Computed values

1. CrMoN2 in R-3m, on the lattice of TiMoN2: DFT-PBE electronic DOS in a window of about ±0.2 eV centered on the Fermi energy 0.590 states/eV per atom, spin polarization near the Fermi level 35.86 %, largest single-site spin moment (m_max) 2.661 μB
2. trigonal Cu₂CdSnO₄ in P3̄m1, (0001) plane strained biaxially by +1.5%: DFT-r2SCAN electronic DOS in a window of about ±0.2 eV centered on the Fermi energy 0.351 states/eV per atom, spin polarization near the Fermi level -66.41 %, largest single-site spin moment (m_max) 0.180 μB, strain energy E_s 2.613 meV per atom, average in-plane normal stress (+ tensile, − compressive) 1.897 GPa
3. β-cobalt aluminide: DFT-PBE electronic DOS in a window of about ±0.2 eV centered on the Fermi energy 0.399 states/eV per atom
4. Ge3C in P3m1, +1.6% biaxial strain in the (0001) plane, other dimensions held: DFT-r2SCAN electronic DOS in a window of about ±0.2 eV centered on the Fermi energy 0.120 states/eV per atom, strain energy E_s 6.179 meV per atom, average in-plane normal stress (+ tensile, − compressive) 3.510 GPa
5. MoCo2 in Fd-3m: DFT-PBEsol electronic DOS in a window of about ±0.2 eV centered on the Fermi energy 1.654 states/eV per atom, spin polarization near the Fermi level -20.66 %, largest single-site spin moment (m_max) 0.595 μB
6. 1T-TiSe2 in P-3m1, -2.4% biaxial strain in the (0001) plane: r²SCAN+rVV10 electronic DOS in a window of about ±0.2 eV centered on the Fermi energy 0.234 states/eV per atom, average Fermi velocity 4.133 10⁵ m/s, strain energy E_s 12.95 meV per atom, average in-plane normal stress (+ tensile, − compressive) -3.684 GPa
7. B2 nickel monoaluminide: revPBE electronic DOS in a window of about ±0.2 eV centered on the Fermi energy 0.417 states/eV per atom, average Fermi velocity 7.278 10⁵ m/s
8. TaNb2N3 in Cm, -2.4% biaxial strain in the (001) plane, other dimensions held: DFT-PBE electronic DOS in a window of about ±0.2 eV centered on the Fermi energy 0.092 states/eV per atom
9. Hf2ZrCN2 in I4/mmm, -1.6% biaxial strain in the (001) plane: revPBE electronic DOS in a window of about ±0.2 eV centered on the Fermi energy 0.235 states/eV per atom
10. monoclinic CoPt₂RuSi₄ in Pm, at 4.5 GPa: DFT-PBEsol electronic DOS in a window of about ±0.2 eV centered on the Fermi energy 0.302 states/eV per atom, largest single-site spin moment (m_max) 0.034 μB
11. ZrTa2TiSi4 in Pmm2: DFT-r2SCAN electronic DOS in a window of about ±0.2 eV centered on the Fermi energy 0.479 states/eV per atom
12. Au2AgIn in Amm2: DFT-PBEsol electronic DOS in a window of about ±0.2 eV centered on the Fermi energy 0.306 states/eV per atom
13. Sb2GaP2As in P3m1: DFT-r2SCAN electronic DOS in a window of about ±0.2 eV centered on the Fermi energy 0.181 states/eV per atom
14. rhombohedral Li₃Al₂ in R3̄m: RPBE electronic DOS in a window of about ±0.2 eV centered on the Fermi energy 0.200 states/eV per atom
15. monoclinic IrCoGeSi in P2₁: DFT-r2SCAN (remark: doubtful: the average over energy may be far from the value at the Fermi level itself, and can even change the other way) electronic DOS in a window of about ±0.2 eV centered on the Fermi energy 0.311 states/eV per atom
16. cubic LiRuIn₂ in Fm3̄m: PBE+SOC electronic DOS in a window of about ±0.2 eV centered on the Fermi energy 0.488 states/eV per atom, average Fermi velocity 6.410 10⁵ m/s